Calculated properties

Calculations on Hf2TaZr3GaBi2 [Amm2] with LDA (remark: doubtful: the reference from which the result counts may be unsound) yield a ΔH_mix relative to Hf3Zr3GaBi2 (P-62m) and Ta3Zr3GaBi2 (P-62m) of -3.307 meV/atom.